Simulation summary

ωB97X-D3(BJ) run on gas-phase ligand-exchange reaction Ta(CH3)3Cl2 + Ga(CH3)3 → Ta(CH3)4Cl + Ga(CH3)2Cl finished: newly formed Ta–C bond distance in product 1 = 2.15 angstrom, MBO(Ta–C) for the new bond in the first product = 1.10, Hirshfeld charge q(Ta) in the first product = 0.72 e, length of the newly formed Ga–Cl bond in the second product = 2.17 angstrom, Mayer bond order of the new Ga-Cl bond in the second product = 1.04, Hirshfeld charge on Ga in the second product = 0.53 e
DD-PBE0 on r2SCAN geometries run on amorphous Ta2O5 with one added Ni atom, q = +1, EF = Eg/2 above the VBM, average of the lowest-energy sites of all cells (remark: not checked against measurements; a learned potential made the glass) finished: solution energy relative to a free Ni atom = -3.89 eV
r²SCAN run on amorphous In-Ga-Zn oxide (In:Ga:Zn = 3:1:1), O atom (bonded to 3 In and 1 Zn; 3.33 Å from the defect) at interstitial H (charge -1; as H on metal; nearest metals Zn at 1.6 Å, In at 1.9 Å, In at 3.0 Å, In at 3.4 Å and In at 3.5 Å) (remark: not checked against measurements; a learned potential made the glass; usually not the lowest form at this charge; without the cell's charged background, about 0.2 eV higher per unit of positive charge; with the core hole its sign may differ) finished: initial-state ΔBE(O 1s) vs. the O mean in the defect-free film = 0.04 eV, O 1s binding energy shift in the initial-state approximation, relative to the same atom without the defect = 0.17 eV
HSE06 on r2SCAN geometries run on MgZnO2 (Pmc21) with F replacing 3.12% of the O atoms, i.e. 1.3×10²¹ F atoms per cm³, ordered alloy, periodic array of neutral dopants, site beside 2 Mg and 2 Zn, at the undoped r2SCAN lattice, site symmetry m, no spin-orbit coupling (remark: this method missed its lab check; another form is close in energy, and other methods may prefer it) finished: Fermi level with the valence band maximum set to zero = 4.742 eV, upward shift of the absorption onset energy = 0.913 eV, electron optical effective mass = 0.484 mₑ, bare plasma frequency ωp = 1.94 eV
r²SCAN run on amorphous Ga2O3, Ga atom (bonded to 5 O; 3.82 Å from the defect) at interstitial H (charge -1; as a hydroxyl; nearest metals Ga at 2.4 Å, Ga at 2.4 Å, Ga at 2.9 Å, Ga at 3.3 Å and Ga at 3.4 Å) (remark: not checked against measurements; a learned potential made the glass; metals trap two of the electrons; includes a lasting rearrangement of the glass; without the cell's charged background, about 0.2 eV higher per unit of positive charge; with the core hole its sign may differ) finished: initial-state ΔBE(Ga 1s) vs. the Ga mean in the defect-free film = 0.06 eV, Ga 1s binding energy shift in the initial-state approximation, relative to the same atom without the defect = -0.15 eV
HSE06 on r2SCAN geometries run on amorphous In-Ga-O with In:Ga = 1:2, O atom (bonded to 3 In and 1 Ga; 3.08 Å from the defect) at interstitial H (charge -1; as H on metal; nearest metals In at 1.8 Å, Ga at 2.3 Å, Ga at 2.5 Å, In at 3.0 Å and In at 3.1 Å) (remark: such values missed their lab check; a learned potential made the glass; usually not the lowest form at this charge) finished: C_Q(¹⁷O) = 1.36 MHz
r2SCAN on HSE06 geometries run on wurtzite ZnO in P63mc, Cu on Zn's site next to Mg on Zn's site, charge +1, spin 1, about C1 symmetry, nucleus: O with 1 Cu at 1.90 Å and 3 Zn at 2.04 to 2.05 Å, 1.9 Å from the atom with the most spin finished: ¹⁷O nuclear quadrupole coupling e²Qq/h = -3.89 MHz, atomic spin population (Voronoi partitioning) = 0.221 electrons
PBEsol ΔSCF on r2SCAN+rVV10 geometries run on OH-terminated amorphous HfO2 (6.7 OH nm⁻²), surface Hf atom (bonded to 6 O, and to F of the adsorbate; 3.3 Å below the adsorbate-free surface's top heavy atom) beside intact adsorbed CH3F, adsorbed at an areal density of 0.84/nm² (remark: its lab check passed, but had no case like this; one small patch, and a learned potential made the glass; its calibration, in a metal, may not carry over; less sure for a transition metal in a compound) finished: BE(Hf 4f7/2) relative to E_vac of the surface prior to adsorption (single-line experimental calibration) = 20.50 eV
rev-vdW-DF2 run on pristine (111) facet of Pt, ordered monolayer of the sulfonic acid C4H10O3S (R-SO3H → RSO3* + ½ H2, R = butyl), coverage 3.75 molecules nm⁻², 1 per surface cell finished: number of gauche dihedrals in the tail chains = 0 per cell, mean number of adsorbate–substrate bonds = 2 per molecule, average O–Pt bond length (molecule–surface) = 2.14 angstrom
r2SCAN ΔSCF on r2SCAN+rVV10 geometries run on pristine ruthenium (0001) substrate, O atom (bonded to C; one of 2 alike) of intact adsorbed dicobalt hexacarbonyl tert-butylacetylene, adsorbed at an areal density of 0.63/nm² (remark: not checked against measurements; partly dissociated, with a bond stretched by over 18%) finished: initial-state part of the O 1s shift (relative to O bonded to C in gaseous CCTBA, after adding the adsorbate-free surface's work function) = -0.05 eV
r2SCAN+rVV10 run on acetic acid adsorbed on chlorinated α-Al2O3(0001), with 5.1 terminal Cl and 5.1 bridging OH per nm², undissociated, 0.73 molecules/nm² finished: deformation energy of the surface = 1.00 eV, energy cost of distorting the adsorbate from its free geometry to its adsorbed geometry = 0.21 eV, ΔE_int of the deformed adsorbate and slab = -2.38 eV, non-local dispersion part of the adsorption energy = -0.32 eV
r2SCAN+rVV10 run on β-Si3N4(10-10) with 4.5 NH2 and 4.5 NH per nm², etch step (*N)SiF3 + H2O(g) → *NH + SiF3(OH)(g) (H2O breaking the last Si-N back bond; once the site has reacted with 2 HF; the site also has a dative bond to *NH2), 1.32 nm² cell (remark: this method missed its lab check on barriers; a higher saddle may lie on the way; the by-product is still bonded) finished: ΔE‡_rev (adsorbed products → TS) = 1.27 eV, overall reaction barrier, taken as the greatest climb from any state to a later one on the energy profile including desorption = 1.09 eV
PBEsol on HSE06 geometries run on elemental silicon, Zn–Na complex (Zn(Si)–Na(i)), charge 0, spin 1/2, about Cs symmetry, nucleus: Si with 4 Si at 2.33 to 2.35 Å, 3.86 Å from the atom with the most spin (remark: probably depends on the cell's size) finished: atomic spin population (Voronoi partitioning) = 0.022 electrons
HISS run on Si vacancy near the SiO2/relaxed Si0.25Ge0.75(001) interface, 8.0 Å into Si0.25Ge0.75 from interface 1, site bonded to 3 Ge + 1 Si, EF at the Si0.25Ge0.75 VBM, against Si (remark: one site in one model; includes a wider rearrangement of the stack; the carrier is trapped on other atoms nearby; not converged with the cell's size; not checked against measurements) finished: E_f (q = +1) = 3.76 eV
r²SCAN run on polar orthorhombic HfO2 (space group Pca2_1) with 6.25% of the cations replaced by Ca and 12.5% by Nb, stress-free boundary conditions, one quasirandom Hf26Nb4Ca2O64 simulation cell, whole-cell polarization switching that swaps polar and spacer layers (remark: not checked against measurements; another path to the same state is lower) finished: polarisation switching barrier = 41.0 meV per formula unit
harmonic transition-state theory on optB88-vdW//rev-vdW-DF2 run on the reaction CCO* → C2* + O* on Al/Cu-terminated η2-CuAl(001) (axes b < c < a) (remark: the same calculation in rev-vdW-DF2 missed its lab check on barriers; the surface itself rearranges) finished: log10 of the forward rate coefficient in s⁻¹ at 200 °C = 5.3, log10 of the forward rate coefficient in s⁻¹ at 300 °C = 6.5, log10 of the forward rate coefficient in s⁻¹ at 400 °C = 7.4, log₁₀(k_−1/s⁻¹), reverse step, per site with θ = 1 for each reacting adsorbate, T = 300 °C = 1.8
harmonic transition-state theory on RPBE//rev-vdW-DF2 run on the reaction MoO* → Mo* + O* on Si-terminated Mo3Si(110) precovered with 14.8 Si per nm², 1.35 nm² cell (remark: the surface itself rearranges; an adsorbed state may be short-lived; the layer has a lower arrangement that the search missed; the barrier may be too high, as the path starts above the reactants' lowest state; the saddle has no imaginary mode on a rigid slab; a lower path, on which other bonds change too, may exist) finished: log10 of the forward rate coefficient in s⁻¹ at 200 °C = 5.2, log10 of the forward rate coefficient in s⁻¹ at 300 °C = 6.5, log10 of the forward rate coefficient in s⁻¹ at 400 °C = 7.4
TASK on r2SCAN geometries run on 4H-SiC (P63mc) with a substitutional Pb concentration of 1.3×10²¹/cm³ (2.78% of Si lattice sites), neutral dopants periodically arranged on hexagonal sites (4 C neighbors, symmetry 3m), undoped lattice constants from r2SCAN, SOC omitted (remark: not checked against measurements; another form is close in energy, and other methods may prefer it) finished: doping-induced energy shift of the bottom level of the split CB edge manifold = 0.022 eV, unfolding weight of the lowest-energy CBM sublevel = 87 %, shift with doping of the next-to-lowest level of the split conduction band minimum (CBM) = 0.298 eV, spectral weight of the second-lowest sublevel of the split CBM = 10 %
r²SCAN run on non-crystalline In–Ga–Zn oxide with [In]:[Ga]:[Zn] = 1:3:6, Zn atom (bonded to 4 O; to 5 O without the defect; 2.58 Å from the defect) at an O vacancy with one H 4.0 Å away (charge -1; as H on metal; the missing O was bonded to 2 Ga and 2 Zn; the metals nearest to the vacant site are Ga at 1.3 Å, Zn at 1.8 Å, Zn at 2.0 Å, Zn at 3.1 Å and Ga at 3.6 Å) (remark: not checked against measurements; a learned potential made the glass; metals trap two of the electrons, and in HSE06 such forms are almost never as stable as charge +1; includes a lasting rearrangement of the glass; without the cell's charged background, about 0.2 eV higher per unit of positive charge; with the core hole its sign may differ) finished: initial-state ΔBE(Zn 1s) vs. the Zn mean in the defect-free film = 0.08 eV, Zn 1s binding energy shift in the initial-state approximation, relative to the same atom without the defect = 0.43 eV
rev-vdW-DF2 run on SiH4 adsorbed on the Si-terminated TaSi2(10-12) surface precovered with 11.8 Si atoms/nm², slab area 1.53 × 10⁻¹⁴ cm² per cell (remark: this method missed its lab check on clean surfaces) finished: adsorption energy ΔE_ads (exothermic negative) = -0.32 eV
r2SCAN-D4//ωB97X-D3(BJ) run on encounter complex for gas-phase conversion of TiHF3 and AlH3 into TiH2F2 and AlH2F by ligand exchange, singlet state (remark: not checked against measurements) finished: enthalpy minus the summed enthalpies of the isolated reactants, all at 298 K = -109.7 kJ mol⁻¹
r2SCAN on HSE06 geometries run on boron nitride in F-43m, C–C complex (C(B)–C(B)), charge +1, spin 1/2, about Cs symmetry, nucleus: C with 3 N at 1.45 Å, part of the defect and with the most spin (remark: in a test radical the isotropic part was over 25% off the all-electron value) finished: carbon-13 contact hyperfine coupling = 258 MHz, dipolar ¹³C hyperfine coupling constant T (A∥ = a_iso + 2T) = 81.7 MHz
HSE06 on r2SCAN geometries run on AlAs (F-43m) with Te on 1.56% of the As sites (3.4×10²⁰ cm⁻³), periodic array of neutral dopants, at the undoped r2SCAN lattice, no spin-orbit coupling (remark: not checked against measurements) finished: Fermi energy measured from the bottom of the conduction band in the dopant-free host with as many added electrons and a uniform neutralizing background = 0.228 eV
B3LYP-D4/C-PCM with no outer waters run on aqueous [TiO(C3H4O3)(OH)2]²⁻, distorted trigonal bipyramidal, singlet, ligand bound by 1 alcohol O and 1 carboxyl O; ligand, in any protonation state: L-lactate finished: harmonic frequency of the highest-energy normal mode = 3823 cm⁻¹